DFT results

Within BEEF-vdW, Y2Pd2Cd intermetallic (P4/mbm) is found to have a magnetic moment of 0.0 μB per atom.

Li5O2Cl (Imm2) was studied in DFT (r2SCAN), where its magnetic moment equals 0.0 μB per atom.

Y2Pt2Pb intermetallic (P4/mbm) was studied in DFT (r2SCAN), where its magnetic moment equals 0.0 μB per atom.

B2S2O9 (C2) was studied in r2SCAN+D4, where its magnetic moment equals 0.0 μB per atom.

ordered GeSe0.5S0.5 (P21/m) was studied in r2SCAN+rVV10, where its magnetic moment equals 0.0 μB per atom.

Within DFT-PBE, NbCuGa2 (P4/mmm) is found to have a magnetic moment of 0.0 μB per atom.

Within r2SCAN+rVV10, 1T-Gd2CCl2 (P-3m1) (remark: the magnetic order is undecided) is found to have a magnetic moment of 0.0 μB per atom.

Dy2TeO6 (P321) was studied in DFT (r2SCAN) (remark: 4f moments left out), where its magnetic moment equals 0.0 μB per atom.

Within r2SCAN+rVV10, PbCuI3 (lead copper iodide) (R3m) is found to have a magnetic moment of 0.0 μB per atom.

LaOsGe2 (P21/m) was studied in DFT (r2SCAN), where its magnetic moment equals 0.0 μB per atom.

Within r2SCAN+rVV10, TaCoGe (F-43m) is found to have a magnetic moment of 0.0 μB per atom.

Within DFT (r2SCAN), tungsten trioxide (P6mm) is found to have a magnetic moment of 0.0 μB per atom.

Within r2SCAN+rVV10, Ca3NCl3 (Pm-3m) is found to have a magnetic moment of 0.0 μB per atom.

Within DFT (r2SCAN), L21 AlZrCu2 is found to have a magnetic moment of 0.0 μB per atom.

BaAcTl2 intermetallic (Fm-3m) was studied in r2SCAN+rVV10, where its magnetic moment equals 0.0 μB per atom.

Within DFT (r2SCAN), bismuth tungstate (Pca21) is found to have a magnetic moment of 0.0 μB per atom.

ScCsCl2F2 (P4/mmm) was studied in r2SCAN+rVV10, where its magnetic moment equals 0.0 μB per atom.

RaRh2Ge2 (radium rhodium germanide) (I4/mmm) was studied in DFT (r2SCAN), where its magnetic moment equals 0.0 μB per atom.

Within DFT (LDA), Mg2Pd3Ga2Sn2 intermetallic (P3m1) is found to have a magnetic moment of 0.0 μB per atom.

KAgF2 (potassium silver fluoride) (R-3m) was studied in DFT (r2SCAN), where its magnetic moment equals 0.0 μB per atom.

K2PdH4 (potassium palladium hydride) (I4/mmm) was studied in r2SCAN+rVV10, where its magnetic moment equals 0.0 μB per atom.

Within DFT (r2SCAN), HfCl2F2 (I4/mmm) is found to have a magnetic moment of 0.0 μB per atom.

Within r2SCAN+rVV10, magnesium hydroxide (R-3m) is found to have a magnetic moment of 0.0 μB per atom.

Eu2NBr (R-3m) was studied in DFT (r2SCAN) (remark: the magnetic order is undecided), where its magnetic moment equals 3.5 μB per atom.